According to r2SCAN+rVV10//rev-vdW-DF2, the elementary step CH3NH* + * → CH3* + NH* on tetragonal MoSi2(112) with Si termination (remark: the same calculation in rev-vdW-DF2 missed its lab check) has an activation barrier relative to the adsorbed reactant of 2.24 eV.
According to optB88-vdW//rev-vdW-DF2, cleavage of hydrogen from surface-bound AlH(CH3)Br, with Al(CH3)Br and H both staying adsorbed, on Al3Ta(110) terminated by aluminum (remark: the same calculation in rev-vdW-DF2 missed its lab check; the top lies below the separated reactants or products) has an activation barrier relative to the adsorbed reactant of 0.48 eV and an apparent activation energy relative to the gas-phase reactant of -1.54 eV.
At the r2SCAN+rVV10//rev-vdW-DF2 level, decomposition of adsorbed CH3N(CH2)CH2C(CH2)O to adsorbed CH2C(CH2)O and adsorbed CH3NCH2 on the Cu(111) surface (remark: the same calculation in rev-vdW-DF2 missed its lab check) shows an activation barrier relative to the adsorbed reactant of 1.27 eV.
According to RPBE//rev-vdW-DF2, H2* dissociation to 2 H* on Mo(321) (remark: it probably has a faster way to split) has an activation barrier relative to the adsorbed reactant of 0.03 eV and an apparent activation energy relative to the gas-phase reactant of -0.24 eV.
According to optB88-vdW//rev-vdW-DF2, COH* dissociation to CO* + H* on the RhAl(110) surface exposing both Al and Rh (remark: the same calculation in rev-vdW-DF2 missed its lab check) has an activation barrier relative to the adsorbed reactant of 0.85 eV.
At the rev-vdW-DF2 level, the reaction Ti(NH)Br3* → Ti(NH)Br2* + Br* on N/Ti-terminated TiN(100) (remark: this method missed its lab check) shows an activation barrier relative to the adsorbed reactant of 0.65 eV.
According to RPBE//rev-vdW-DF2, PH3(ads) → PH2(ads) + H(ads) on the Ir(111) surface (remark: the saddle is mainly another motion than the bond's breaking) has an activation barrier relative to the adsorbed reactant of 0.36 eV and an apparent activation energy relative to the gas-phase reactant of -0.95 eV.
At the r2SCAN+rVV10//rev-vdW-DF2 level, cleavage of hydrogen from surface-bound CoH(PF3), with Co(PF3) and H both staying adsorbed, on CoSi2(111) terminated by silicon (remark: the same calculation in rev-vdW-DF2 missed its lab check) shows an activation barrier relative to the adsorbed reactant of 0.18 eV.
At the RPBE//rev-vdW-DF2 level, the reaction Ti(C6H6)* → Ti(cyclo[CCHCHCHCHCH])* + H* on Al-terminated γ-TiAl(110) (remark: may include the slab's own magnetism) shows an activation barrier relative to the adsorbed reactant of 1.97 eV.
At the RPBE//rev-vdW-DF2 level, CH3CHCHC(CH3)O* dissociation to CH3CCHC(CH3)O* + H* on the NiAl(110) surface exposing both Al and Ni (remark: the reactant is unbound in this method, so this means little) shows an activation barrier relative to the adsorbed reactant of 0.86 eV.
According to RPBE//rev-vdW-DF2, CH3N(ads) → CH3(ads) + N(ads) on the Ni(111) surface has an activation barrier relative to the adsorbed reactant of 1.72 eV.
According to r2SCAN+rVV10//rev-vdW-DF2, the dissociation of Al(CH3CH(CH2)CH3)Cl* into Al(CH3CH(CH2)CH3)* and Cl* on Al/Ir-terminated IrAl(110) (remark: the same calculation in rev-vdW-DF2 missed its lab check) has an activation barrier relative to the adsorbed reactant of 0.17 eV.
According to r2SCAN+rVV10//rev-vdW-DF2, the reaction Ta((CH3)3CN)(N(CH3)2)2(NH2)* → Ta((CH3)3CN)(N(CH3)2)2(NH)* + H* on N-terminated ε-TaN(10-11) (remark: the same calculation in rev-vdW-DF2 missed its lab check) has an activation barrier relative to the adsorbed reactant of 0.93 eV.
According to RPBE//rev-vdW-DF2, the splitting of COOH* into CO* and OH* on the TaSi2(10-12) surface with silicon as the outermost layer (remark: the surface itself rearranges) has an activation barrier relative to the adsorbed reactant of 1.01 eV.
At the r2SCAN+rVV10//rev-vdW-DF2 level, Rh(111): cyclo[CH2CH2CH2CH2CH2CH2]* → cyclo[CH2CH2CH2CH2CH2CH]* + H* (remark: the same calculation in rev-vdW-DF2 missed its lab check; the slab's lower magnetic state isn't used) shows an activation barrier relative to the adsorbed reactant of 0.62 eV and an apparent activation energy relative to the gas-phase reactant of -0.32 eV.
At the r2SCAN+rVV10//rev-vdW-DF2 level, cleavage of hydrogen from surface-bound PH2, with PH and H both staying adsorbed, on RuAl(100) terminated by aluminum (remark: the same calculation in rev-vdW-DF2 missed its lab check; the saddle has no imaginary mode on a rigid slab) shows an activation barrier relative to the adsorbed reactant of 0.51 eV.
At the optB88-vdW//rev-vdW-DF2 level, the reaction CH3CC* → CH2CC* + H* on Sc/Si-terminated ScSi(010) (axes c < a < b) (remark: the same calculation in rev-vdW-DF2 missed its lab check) shows an activation barrier relative to the adsorbed reactant of 0.81 eV.
According to rev-vdW-DF2, SiH3SiHSiH3* → SiH3SiH* + SiH3* on Co/Si-terminated CoSi(100) (remark: this method missed its lab check) has an activation barrier relative to the adsorbed reactant of 0.96 eV.
According to optB88-vdW//rev-vdW-DF2, the RhCl(CO)2* → RhCl(CO)* + CO* step on Si-terminated RhSi(011), MnP prototype, with b < a < c (remark: the same calculation in rev-vdW-DF2 missed its lab check; it probably has a faster way to split; DFT didn't follow the whole path) has an activation barrier relative to the adsorbed reactant of 0.41 eV and an apparent activation energy relative to the gas-phase reactant of -3.05 eV.
According to RPBE//rev-vdW-DF2, the reaction Al(C2H5)(Cp)* → Al(Cp)* + C2H5* on Al-terminated θ-CuAl2(001) (remark: a bond is so stretched that an adsorbate may be little more than its pieces; the path may not begin at the reactant's pose) has an activation barrier relative to the adsorbed reactant of 0.58 eV.
According to r2SCAN+rVV10//rev-vdW-DF2, Mo(HI)N* → MoN* + HI* on the Mo/N-terminated β-Mo2N(001) surface (remark: the same calculation in rev-vdW-DF2 missed its lab check) has an activation barrier relative to the adsorbed reactant of 0.42 eV.
According to rev-vdW-DF2, cyclo[CH2CH2CH2CH2CH2]* + * → cyclo[CH2CH2CH2CH2CH]* + H* on Al3Sc(111) (Al/Sc-terminated) (remark: this method missed its lab check) has an activation barrier relative to the adsorbed reactant of 1.09 eV and an apparent activation energy relative to the gas-phase reactant of 0.62 eV.
At the rev-vdW-DF2 level, the reaction CHCHCCHCHC* → CCHCHCCHC* + H* on Co(0001) (remark: this method missed its lab check) shows an activation barrier relative to the adsorbed reactant of 0.48 eV.
At the r2SCAN+rVV10//rev-vdW-DF2 level, SiH3F* dissociation to SiH2F* + H* on the Ti5Si3(0001) surface exposing both Si and Ti (remark: the same calculation in rev-vdW-DF2 missed its lab check; run without spin, with rev-vdW-DF2's change with spin added; the program warned about an electronic state; the saddle has no imaginary mode on a rigid slab; the barrier may be too low, as DFT didn't follow the whole path; it probably has a faster way to split; the saddle is mainly another motion than the bond's breaking) shows an activation barrier relative to the adsorbed reactant of 0.56 eV.
According to RPBE//rev-vdW-DF2, cyclo[CH2CH2CH2CH2CH]* + * → cyclo[CH2CH2CH2CHCH]* + H* on CoAl(110) (Al/Co-terminated) has an activation barrier relative to the adsorbed reactant of 0.07 eV.
At the r2SCAN+rVV10//rev-vdW-DF2 level, the reaction SiFCH3* → CH3* + SiF* on Ru/Si-terminated CsCl-type RuSi(110) (remark: the same calculation in rev-vdW-DF2 missed its lab check) shows an activation barrier relative to the adsorbed reactant of 1.21 eV.
According to RPBE//rev-vdW-DF2, the reaction CH2NCC* → CH2* + CCN* on Ni/Si-terminated NiSi(111) has an activation barrier relative to the adsorbed reactant of 0.89 eV.
According to optB88-vdW//rev-vdW-DF2, the reaction CCOH* → CCO* + H* on Ru(10-15) (remark: the same calculation in rev-vdW-DF2 missed its lab check) has an activation barrier relative to the adsorbed reactant of 1.12 eV.
According to r2SCAN+rVV10//rev-vdW-DF2, the reaction Zr(N(CH3)2)(Cp)* → Zr(N(CH3)2)* + (Cp)* on Si-terminated ZrSi2(021) (axes c < a < b) (remark: the same calculation in rev-vdW-DF2 missed its lab check; the barrier may be too low, as DFT didn't follow the whole path; a much lower path may exist) has an activation barrier relative to the adsorbed reactant of 1.95 eV.
According to optB88-vdW//rev-vdW-DF2, the surface reaction SiHCl3* → SiHCl2* + Cl* on the Si-terminated PtSi(011) surface (axes b < a < c) (remark: the same calculation in rev-vdW-DF2 missed its lab check; the saddle is mainly another motion than the bond's breaking) has an activation barrier relative to the adsorbed reactant of 0.49 eV and an apparent activation energy relative to the gas-phase reactant of 0.00 eV.
At the r2SCAN+rVV10//rev-vdW-DF2 level, the reaction SiH2F2* → SiH2F* + F* on W(110) (remark: the same calculation in rev-vdW-DF2 missed its lab check; it probably has a faster way to split) shows an activation barrier relative to the adsorbed reactant of 0.42 eV and an apparent activation energy relative to the gas-phase reactant of -2.29 eV.
At the optB88-vdW//rev-vdW-DF2 level, the reaction Ti(CH3NCH2)(N(CH3)2)* → Ti(N(CH3)2)* + CH3NCH2* on Si-terminated C54-TiSi2(111) (remark: the same calculation in rev-vdW-DF2 missed its lab check) shows an activation barrier relative to the adsorbed reactant of 0.68 eV.